Computed values

| compound | case | functional | remark | ⁴⁷Ti hyperfine matrix eigenvalue with the smallest absolute value [MHz] | ⁴⁷Ti hyperfine matrix eigenvalue with the second-largest absolute value [MHz] | ⁴⁷Ti hyperfine matrix eigenvalue with the largest absolute value [MHz] | core contribution to A_iso(⁴⁷Ti) [MHz] |
|---|---|---|---|---|---|---|---|
| rutile (TiO2) | Mn substituting for Ti (MnTi), charge +1, spin 2, about C1 symmetry, nucleus: Ti with 6 O at 1.91 to 2.07 Å, 2.92 Å from the atom with the most spin, mean of 2 alike | HSE06 | hardly checked against measurements for such a metal; a lower, rearranged state exists | -1.21 | -1.41 | -1.97 | -0.01 |